{"formula": "monoclinic Ba4SrAu3(100) surface", "sg": "Cc", "case": "terminated by half a plane of Ba, with Au beneath and, on the other side, terminated by half a plane of Ba, with Sr beneath", "xc": "r2SCAN", "mean surface energy γ [J/m²]": 0.43, "average isotropic surface stress (positive = tensile) [N/m]": 0.1}
{"formula": "hexagonal Ba(ClO4)2·3H2O(0001) surface", "sg": "P6_3/m", "case": "O3H6-terminated, with O beneath and, on the other side, O-terminated, with 3 O beneath", "xc": "r2SCAN", "mean surface energy γ [J/m²]": 0.19, "ESS − EV (filled surface states) [eV]": 0.32, "average isotropic surface stress (positive = tensile) [N/m]": 0.4}
{"formula": "tetragonal Sc5RuGa4(001) surface", "sg": "P4/mmm", "case": "Sc-terminated, with Ru beneath and, on the other side, Ga-terminated, with Sc, Ga, Sc, Ga and Sc beneath", "xc": "r2SCAN", "mean surface energy γ [J/m²]": 1.36, "average isotropic surface stress (positive = tensile) [N/m]": 1.3}
{"formula": "orthorhombic W3B(001) surface", "sg": "Cmcm", "case": "WB-terminated, with W beneath and, on the other side, W-terminated, with W beneath", "xc": "r2SCAN", "mean surface energy γ [J/m²]": 3.63, "average isotropic surface stress (positive = tensile) [N/m]": 1.7}
{"formula": "cubic Cd3ZnS4(110) surface", "sg": "P-43m", "case": "S-terminated, with 2 Cd beneath and, on the other side, CdZnS2-terminated, with S beneath", "xc": "r2SCAN", "mean surface energy γ [J/m²]": 0.47, "average isotropic surface stress (positive = tensile) [N/m]": 0.1}
{"formula": "tetragonal MnFe2AuN(101) surface", "sg": "P4/mmm", "case": "MnFe-terminated, with FeAuN beneath and, on the other side, FeAuN-terminated, with MnFe beneath", "xc": "r2SCAN", "mean surface energy γ [J/m²]": 1.93, "average isotropic surface stress (positive = tensile) [N/m]": 0.6}
{"formula": "Ba2NbF8", "sg": "Cm", "case": "(130) surface, ending in F over 2 F and, on the other side, ending in F over F", "xc": "r2SCAN", "mean surface energy γ [J/m²]": 0.38, "ESS − EV (filled surface states) [eV]": 0.42, "average isotropic surface stress (positive = tensile) [N/m]": 0.4}
{"formula": "cubic TmBe13(111) surface", "sg": "Fm-3c", "case": "terminated by 3 Be, with Tm beneath and, on the other side, terminated by 3 Be, with Be beneath", "xc": "r2SCAN", "mean surface energy γ [J/m²]": 2.57, "average isotropic surface stress (positive = tensile) [N/m]": 1.7}